Computed values

crystal	symmetry	case	functional	remark	result
hydroxylated m-ZrO2(-111) surface (4.5 bridging OH/nm²)	-	reaction O-H* + Ru(EtCp)2 → O-Ru(EtCp)* + EtCpH (Ru(EtCp)2 = bis(ethylcyclopentadienyl)ruthenium) at a full inhibitor layer of bis(dimethylamino)dimethylsilane (bound by SiMe2(NMe2)2 + H* → SiC4H12N* + C2H7N; 2.3 per nm²), lateral cell area: 1.33 nm²	r2SCAN+rVV10	not checked against measurements; from a constrained structure, not a true saddle; the reference layer relaxed to a lower form	transition-state energy referenced to the reactants at infinite separation 6.13 eV; activation barrier from the adsorbed state 6.71 eV; change in transition-state energy due to the inhibitor (inhibited − uninhibited, most favorable site on each) 5.34 eV
zinc-blende indium monophosphide	-	point defect V_P, charge +2, spin 1/2, about C3v symmetry, nucleus: P with 4 In at 2.51 to 2.59 Å, 5.05 Å from the atom with the most spin, mean of 3 alike	r2SCAN on HSE06 geometries	this charge is never the stable one; the isotropic part lacks core polarization	isotropic ³¹P hyperfine coupling constant 6.57 MHz; ³¹P anisotropic hyperfine coupling constant b (A∥ = a + 2b) 5.99 MHz
α-cristobalite SiO2(101) surface with a coverage of 4.9 F/nm²	-	etch step (*O)SiF3 + H(g) → *OH + SiF3(g) (H• breaking the last Si-O back bond, from the O side; once the site has reacted with 2 HF), periodic slab with a lateral area of 1.63 nm²	transition-state theory on HSE06-D3(BJ)//r2SCAN+rVV10 with a ωB97M-V cluster correction	r2SCAN+rVV10 missed its lab check on barriers; a lower path may exist; semilocal DFT tends to lower or remove radicals' barriers	common logarithm of the rate in s⁻¹ per empty site for crossing the barrier from the gas at 1 Torr and 25 °C -26.0; common logarithm of the rate in s⁻¹ per empty site for crossing the barrier from the gas at 1 Torr and 250 °C -12.6; common logarithm of the rate in s⁻¹ per empty site for crossing the barrier from the gas at 1 Torr and 600 °C -5.5
c-CH2CH2CH2CH2CH2CH/Ni(111)	-	-	RPBE//rev-vdW-DF2	the same calculation in rev-vdW-DF2 missed its lab check	reaction energy of formation from gaseous CH4 and gaseous H2 6.16 eV
bulk crystalline HfF4	C2/c	etch reaction HfF4(s) + 3 HCOOH(g) → HfF(HCOO)3(g) + 3 HF(g)	rev-vdW-DF2//r2SCAN+rVV10	only r2SCAN+rVV10 has a lab check's verdict	overall reaction energy per atom removed 2.60 eV
amorphous InGaZnO4 with a low mass density of 5.53 g cm⁻³	-	O atom (bonded to 2 In and 1 Ga; 3.89 Å from the defect) at interstitial H (charge -1; as H on metal; nearest metals Zn at 1.6 Å, Zn at 2.0 Å, Zn at 2.6 Å, Ga at 3.1 Å and Ga at 3.2 Å)	HSE06 on r2SCAN geometries	such values missed their lab check; a learned potential made the glass; usually not the lowest form at this charge	NQCC C_Q for ¹⁷O 5.62 MHz
elementary step AlH(CH3)2I* + TaI4* → Ta(CH3)I4* + AlH(CH3)I* on Al-terminated Al3Ta(110)	-	-	r2SCAN+rVV10//rev-vdW-DF2	the same calculation in rev-vdW-DF2 missed its lab check; a lower path, on which other bonds change too, may exist; no saddle, as the path falls straight to the products	maximum energy along the proposed reaction path, relative to the separately adsorbed reactants 1.51 eV
ZrCp(NMe2)3 adsorbed on hydroxylated monoclinic HfO2(-111), with 2.3 terminal OH and 2.3 bridging OH per nm²	-	molecular adsorbate, areal density 0.76 nm⁻²	rev-vdW-DF2//r2SCAN+rVV10	not checked against measurements	adsorption energy, negative when adsorption is favourable -1.15 eV
gas-phase reaction PdCl2(tmeda) → PdCl(tmeda) + Cl	-	tmeda: tetramethylethylenediamine	a collision-limit estimate on ωB97M(2)//PBE0-D3(BJ)	not checked against measurements	log10(k∞,max/s⁻¹) at 200 °C -19.1; log10(k∞,max/s⁻¹) at 300 °C -12.6; log10(k∞,max/s⁻¹) at 400 °C -8.1
diamond cubic Si	Fd-3m	Al on Si's site next to a vacancy of Si, charge -2, spin 1/2, about C2h symmetry, nucleus: Si with 4 Si at 2.35 to 2.36 Å, 3.98 Å from the atom with the most spin, mean of 4 alike	PBEsol on HSE06 geometries	the isotropic part lacks core polarization	²⁹Si isotropic hyperfine coupling constant -4.12 MHz; b(²⁹Si) (A∥ = a + 2b) -2.15 MHz
N on O's site in amorphous In-Ga-Zn oxide (In:Ga:Zn = 1:1:2)	-	charge -1, as a nitride ion, with N bonded to Zn at 1.96 Å, Zn at 2.00 Å, In at 2.04 Å, In at 2.10 Å	DFT-r2SCAN	a learned potential made the glass	maximum harmonic wavenumber ν̃_max of the defect atoms, host held fixed 690 cm-1; Bader charge of that N -1.52 e
the gas-phase dissociation TiH2F⁻ → TiHF + H⁻	-	-	ωB97M-V//ωB97X-D3(BJ)	not checked against measurements	dissociation energy D_0 3.08 eV
hafnium zirconate	Pc	V_O–V_O pair, polar o-phase, (001) planes stacked Hf/Zr/Hf/Zr, q = 0, O site with 2 × d(Hf–O) of 2.12–2.24 Å and 2 × d(Zr–O) of 2.15–2.26 Å	DFT-r2SCAN	the vacancy's electrons may be shared out unevenly	Bader charge on a single O atom at 3.0 Å from the defect centre -1.34 e; Bader charge on a single Hf atom at 3.1 Å from the defect centre 2.47 e; Bader charge on a single Hf atom at 3.2 Å from the defect centre 2.41 e; Bader charge on a single Zr atom at 3.4 Å from the defect centre 2.52 e; Bader charge on a single O atom at 3.5 Å from the defect centre -1.33 e; avg. Bader charge (3 O sites, 3.9 Å from defect center) -1.34 e
Li–Ar pair (neutral atoms, isolated)	-	lowest state found, referenced to the free atoms	scalar-relativistic CCSD(T)	not checked against measurements	interaction energy at a separation of 0.6 Å 110.9 eV; interaction energy at a separation of 0.7 Å 74.13 eV; interaction energy at a separation of 0.8 Å 52.30 eV; interaction energy at a separation of 0.9 Å 37.17 eV; interaction energy at a separation of 1 Å 25.95 eV; interaction energy at a separation of 1.1 Å 17.77 eV
perovskite modification of SrTiO3	-	epitaxial (001) film, -0.5% in-plane biaxial strain, I4cm symmetry	r2SCAN+rVV10	not checked against measurements	O weight at the valence band maximum (VBM) 0.98; Ti-projected weight of the conduction band edge 0.95
zinc-blende boron monophosphide	-	point defect Al_i	DFT-HSE06	this charge state isn't settled	closest aluminum–boron distance, charge state +1 2.03 Å; closest aluminum–boron distance, charge state 0 1.98 Å
layered hexagonal (held flat) AlN with Lu on 16.7% of the cation sites	-	clamped to the wurtzite phase's (0001) plane at -3% biaxial strain, one quasi-random Al40Lu8N48 cell	DFT-r2SCAN	not checked against measurements	a-axis length 3.115 Å; cell length c 5.052 Å
aqueous conversion of [Ru(C2H4N4)(H2O)5]³⁺ (octahedral, doublet, ligand bound by 1 ring N, protonated at ring N) to [Ru(C2H5N4)(OH)(H2O)4]³⁺ (octahedral, doublet, ligand bound by 1 ring N, protonated at ring N ×2)	-	balanced by liquid water; ligand, in any protonation state: 3-amino-1,2,4-triazole	LC-ωPBE-D3(BJ)/SMD//B3LYP-D4 with no outer waters	not checked against measurements	standard-state Gibbs free energy change (25 °C) -1.1 kJ mol⁻¹
AlH2(iPr-amd) adsorbed on Al-terminated θ-CuAl2(001)	-	iPr-amd: N,N'-diisopropylacetamidinate	detailed balance with unit sticking on rev-vdW-DF2	this method missed its lab check on binding energies	log10 of the desorption rate constant in s⁻¹ at 200 °C 2.1; log10 of the desorption rate constant in s⁻¹ at 300 °C 5.5; log10 of the desorption rate constant in s⁻¹ at 400 °C 7.9
germanium	Fd-3m	shear plane (001), shear direction [100], remaining stresses zero	DFT-r2SCAN	-	normal strain εn across the shear plane at γ = 21% 2.9 %; normal strain εn across the shear plane at γ = 23.6% 3.2 %; normal strain εn across the shear plane at γ = 24.5% 3.2 %; normal strain εn across the shear plane at γ = 26.2% 3.1 %; normal strain εn across the shear plane at γ = 28% 2.8 %
single Ni adatom on monolayer h-BN	-	unreacted adsorbed state	r2SCAN+rVV10	this method missed its lab check	binding energy relative to the free atom (positive = bound) 0.66 eV
gaseous V(OH)	-	name: hydroxovanadium	ωB97X-D3(BJ)	-	r(V-O) 1.816 Å
P42/nmc tetragonal ZrO2 containing 6.25% lanthanum and 6.25% tantalum on the metal sites	-	on a (001) polar-phase template at +2% epitaxial strain, in its own energetically favored orientation, one Zr28La2Ta2O64 quasirandom configuration	r2SCAN+rVV10	not checked against measurements; the tetragonal cell is distorted, and is tetragonal only on average	tr(ε∞)/3 4.99
a-Si3N4 surface bearing 4.3 NH2 groups and 4.3 NH groups per nm²	-	tetraisopropoxohafnium adsorbed on a full inhibitor layer of acetic acid (bound by AcOH + NH2* → C2H3O2* + NH3; 4.3 per nm²), lateral cell area: 1.16 nm²	ωB97M-V//r2SCAN+rVV10	not checked against measurements; crowded by its periodic images; one patch of a glass that a learned potential made; the slab has a lower form	adsorption energy for molecular (undissociated) adsorption, negative if favorable -1.29 eV